Calculated properties

WReMoS6, sheet by PBE → average nearest-neighbor distance 2.406 Å, height difference Δz between the highest and lowest atoms 3.118 Å, unit cell dimension a 5.526 Å, average nearest-neighbor distance around Mo (CN = 6) 2.421 Å, average nearest-neighbor distance around Re (CN = 6) 2.402 Å
CdSe, (110)-oriented film, ~13 Å thick, outermost Se replaced by Te by PBE+D4 → electron affinity χ 4.31 eV
KCuS<sub>2</sub> in Cmcm, orthorhombic by PBEsol → θ<sub>D</sub> from the mean sound velocity 193.9 K
InAlNSb in R3m, rhombohedral by LDA → DOS within ~0.2 eV of E<sub>F</sub> 0.252 states/eV per atom
tetragonal WSi<sub>2</sub>, neutral silicon-on-tungsten antisite (Si<sub>W</sub>), 27-site supercell by r2SCAN → DOS within ~0.4 eV of E<sub>F</sub> 0.198 states/eV per atom
CoNi<sub>4</sub>Al<sub>5</sub> in P4/mmm, tetragonal by SevenNet-0 (machine-learned potential) → second-order elastic constant C<sub>44</sub> 73.89 GPa, Poisson's ratio (Voigt–Reuss–Hill average) 0.380, isotropic aggregate V<sub>P</sub> 6.239 km/s, polycrystalline shear wave velocity 2.741 km/s, θ<sub>D</sub> from the mean sound velocity 403.0 K
Nb2VSi6 in C222 by PET-OMat-S (machine-learned potential) → B<sub>0</sub> 171 GPa
In<sub>5</sub>GaAl<sub>4</sub>As<sub>2</sub>Sb<sub>8</sub> in C2, monoclinic by r2SCAN → average volume per atom 30.7 Å3/atom